{"compound": "Si(111):H (1 H per top Si)", "system": "etch step (*Si)GeH(OH)2 + HCl(g) → *SiH + GeHCl(OH)2(g) (HCl breaking the last Ge-Si back bond), lateral cell size: 1.15 nm²", "method": "r2SCAN+rVV10", "remark": "its k-points omit Γ, so the gap may be too wide", "computed E_gap (thin slab, incl. surface states, before reaction) [eV]": 1.43, "computed HOMO–LUMO gap of the thin slab at the transition state, including surface states [eV]": 1.43, "computed thin-slab band gap including surface states after the reaction step and removal of any gaseous product [eV]": 1.43}
{"compound": "α-cristobalite SiO₂(101) surface with 4.9 single silanols/nm²", "system": "etch step (*O)2SiF2 + H2(g) → (*O)SiHF2 + *OH (H2 breaking the Si-O back bond; once the site has reacted with 1 HF), lateral cell size: 1.63 nm²", "method": "HSE06-D3(BJ)//r2SCAN+rVV10", "computed E_gap (thin slab, incl. surface states, before reaction) [eV]": 7.72, "vacuum-aligned HOMO level of the starting slab [eV]": -9.16, "vacuum-referenced lowest unoccupied eigenvalue of the slab prior to the step [eV]": -1.44, "computed HOMO–LUMO gap of the thin slab at the transition state, including surface states [eV]": 7.56, "computed HOMO–LUMO gap of the thin slab with the reaction products adsorbed, including surface states [eV]": 7.67}